Calculated properties

bare Ru(0001) versus methylated amorphous SiO2 (a model of SiOCH), with 2.8 Si-CH3 and 1.4 OH per nm², initial uptake of bis(ethylcyclopentadienyl)ruthenium after the inhibitor methoxytrimethylsilane (100 Pa; a full layer wherever it stays), precursor at 10 Pa
functional: transition-state theory on r²SCAN+rVV10 (no better than guessing on published processes)
remark: this method missed its lab check on sticking probabilities; first steps on ideal surfaces, not a film's selectivity; one patch of a glass that a learned potential made; the limits are for a further step that takes 1 s or no time; the slab may have a lower form; this approach missed its lab check on selectivity; uptake on Ru(0001) is rough; uptake on SiOCH may be too high
lower bound on log10(r_uptake on Ru(0001) / r_uptake on SiOCH) at 150 °C: 8.4
upper limit of log10 of the uptake rate on Ru(0001) over that on SiOCH at 150 °C: 12.4